Computed values

compound	symmetry	theory	result
Y3Au7Ga4	C2/m, monoclinic	r2SCAN	atomic volume 19.4 Å^3/atom
Sc7Mg2	P-31m	r2SCAN	plasma frequency 1.80 eV; √⟨v_F²⟩ 1.82 ×10⁵ m/s; ρλ 32.3 ×10⁻¹⁶ Ω m²; lowest Drude plasma frequency 1.45 eV; largest principal plasma frequency 1.95 eV; product of resistivity and electron mean free path along the most favourable axis 28.9 ×10⁻¹⁶ Ω m²
K2NiP2O6	R-3m, rhombohedral	r2SCAN+U	Ni quadrupolar coupling constant C_Q (absolute value) 0.233 MHz; position of the highest-frequency peak in the nickel NQR spectrum 0.116 MHz; zz component of the P electric-field-gradient tensor in its principal axis system -1.03 ×10²¹ V/m²; EFG asymmetry parameter η at the P site 0.00; zz component of the O electric-field-gradient tensor in its principal axis system 9.13 ×10²¹ V/m²; EFG asymmetry parameter η at the O site 0.26
Pd2Ge	I4/mmm, tetragonal	r2SCAN	plasma frequency 6.78 eV; √⟨v_F²⟩ 10.1 ×10⁵ m/s; ρλ 11.1 ×10⁻¹⁶ Ω m²; lowest Drude plasma frequency 5.67 eV; largest principal plasma frequency 8.57 eV; product of resistivity and electron mean free path along the most favourable axis 6.94 ×10⁻¹⁶ Ω m²
LaNiPt	P-6m2	r2SCAN	interband ε_2 at 0.5 eV 42; interband ε_2 at 0.75 eV 27; interband ε_2 at 1 eV 27; interband ε_2 at 1.25 eV 28; interband ε_2 at 1.5 eV 29; interband ε_2 at 2 eV 22
Mg6Pt5Ag	P2/m, monoclinic	r2SCAN	plasma frequency 5.95 eV; √⟨v_F²⟩ 9.89 ×10⁵ m/s; ρλ 14.8 ×10⁻¹⁶ Ω m²; lowest Drude plasma frequency 5.22 eV; largest principal plasma frequency 6.77 eV; product of resistivity and electron mean free path along the most favourable axis 11.8 ×10⁻¹⁶ Ω m²
FeIr3Zn2	Cmmm, orthorhombic	r2SCAN	total DOS at the Fermi energy calculated with SOC 0.36 per eV per atom; cohesive energy per atom with spin-orbit coupling (SOC) 4.65 eV per atom
Ni3PdN	Pm-3m	r2SCAN	nearest-neighbour bond length d(Ni–N) 1.88 Å; nearest-neighbour bond length d(Ni–Pd) 2.66 Å
SrIn2Se2S2	Cccm, orthorhombic	r2SCAN+rVV10	barycentre of the filled part of the S 3p band referenced to the valence band edge E_v -1.78 eV
La6UO12	R-3	r2SCAN	splitting of the top two valence bands 0.00 eV
tungsten diboride	Pmmn, orthorhombic	r2SCAN	lightness in the CIE L*a*b* color space 75; CIELAB a* 1; yellowness (b*) 2; C*_ab 2
K4IrO5	I4, tetragonal	r2SCAN shifted to the HSE06 gap	computed excess of the optical onset over the energy gap 0.04 eV; energy at which direct absorption first reaches 10 per micrometre 2.60 eV; linear absorption coefficient (direct transitions, 589 nm) 0.00 per μm; ideal solar conversion efficiency of a 0.5 micron thick PV cell without phonon-assisted absorption 11.1 %